Sc₅Ag₄Tl (P4/mmm) by r²SCAN -> unit cell dimension a 3.442 Å, cell length c 17.39 Å, theoretical density 6.938 g/cm^3, average distance from each atom to its closest neighbor 2.976 Å, avg. distance from Tl to its 14 NNs 3.273 Å
K₃Cu₂O₄ (Cmcm) by r²SCAN -> unit cell dimension a 6.087 Å, b 8.979 Å, cell length c 10.83 Å